Computed values

HSE06@PBE run on trigonal WSeTe (P-3m1, No. 164) finished: calculated electronic band gap = 1.06 eV